Calculated properties

Cu2O7Sr4 (#14) was studied in r²SCAN, where its elongation of the equilibrium shape equals 1.2, its flatness of the equilibrium shape equals 1.262, its share of the equilibrium shape on its main form of face equals 39 %, its mean surface energy of the equilibrium shape equals 0.87 J/m², its formation energy of a 5 nm particle equals -2.092 eV per atom and its sphericity of the equilibrium shape equals 0.85. Within r²SCAN, Sc4Pd2In5 (P2/m) is found to have an elongation of the equilibrium shape of 1.02, a flatness of the equilibrium shape of 1.014, a share of the equilibrium shape on its main form of face of 18 %, a mean surface energy of the equilibrium shape of 1.13 J/m², a formation energy of a 5 nm particle of -0.472 eV per atom and a sphericity of the equilibrium shape of 0.95. Nb3Sb (#121) was studied in r²SCAN, where its elongation of the equilibrium shape equals 1.1, its flatness of the equilibrium shape equals 1, its share of the equilibrium shape on its main form of face equals 45 %, its mean surface energy of the equilibrium shape equals 1.52 J/m², its formation energy of a 5 nm particle equals 0.077 eV per atom and its sphericity of the equilibrium shape equals 0.93. Tb2In3Pb3 (Pmmm) was studied in r2SCAN+rVV10, where its elongation of the equilibrium shape equals 1.01, its flatness of the equilibrium shape equals 1.01, its mean surface energy of the equilibrium shape equals 0.72 J/m², its formation energy of a 5 nm particle equals -0.322 eV per atom and its sphericity of the equilibrium shape equals 0.91. Within r2SCAN+rVV10, SnTb3Te2 (#15) is found to have an elongation of the equilibrium shape of 1, a flatness of the equilibrium shape of 1, a share of the equilibrium shape on its main form of face of 66 %, a mean surface energy of the equilibrium shape of 0.71 J/m², a formation energy of a 5 nm particle of -1.250 eV per atom and a sphericity of the equilibrium shape of 0.81. La8P4Se3 (#12) was studied in r2SCAN+rVV10, where its elongation of the equilibrium shape equals 1, its flatness of the equilibrium shape equals 1, its mean surface energy of the equilibrium shape equals 0.78 J/m² and its formation energy of a 5 nm particle equals -1.694 eV per atom. Within r2SCAN+rVV10, BiScZr2 (#63) is found to have an elongation of the equilibrium shape of 1, a flatness of the equilibrium shape of 1.5, a share of the equilibrium shape on its main form of face of 38 %, a mean surface energy of the equilibrium shape of 1.30 J/m², a formation energy of a 5 nm particle of -0.207 eV per atom and a sphericity of the equilibrium shape of 0.90. Within r²SCAN, Mg4Zr (#139) is found to have an elongation of the equilibrium shape of 1, a flatness of the equilibrium shape of 1.29, a mean surface energy of the equilibrium shape of 0.98 J/m², a formation energy of a 5 nm particle of 0.183 eV per atom and a sphericity of the equilibrium shape of 0.92. Within r²SCAN, F4La2Se (#166) is found to have an elongation of the equilibrium shape of 1.13, a flatness of the equilibrium shape of 1, a share of the equilibrium shape on its main form of face of 48 %, a mean surface energy of the equilibrium shape of 0.67 J/m², a formation energy of a 5 nm particle of -3.934 eV per atom and a sphericity of the equilibrium shape of 0.92. Within r2SCAN+rVV10, Cu2HgSSe3Sn (#8) is found to have an elongation of the equilibrium shape of 1, a flatness of the equilibrium shape of 1.17, a mean surface energy of the equilibrium shape of 0.509 J/m², a formation energy of a 5 nm particle of -0.240 eV per atom and a sphericity of the equilibrium shape of 0.94. Nb3Sc2Si3 (#38) was studied in r²SCAN, where its elongation of the equilibrium shape equals 1.03, its flatness of the equilibrium shape equals 1.086, its share of the equilibrium shape on its main form of face equals 28 %, its mean surface energy of the equilibrium shape equals 2.08 J/m², its formation energy of a 5 nm particle equals -0.459 eV per atom and its sphericity of the equilibrium shape equals 0.95. Within r²SCAN, Ga2O9Y4 (#14) is found to have an elongation of the equilibrium shape of 1.176, a flatness of the equilibrium shape of 1.16, a share of the equilibrium shape on its main form of face of 61 %, a mean surface energy of the equilibrium shape of 1.09 J/m², a formation energy of a 5 nm particle of -3.149 eV per atom and a sphericity of the equilibrium shape of 0.86.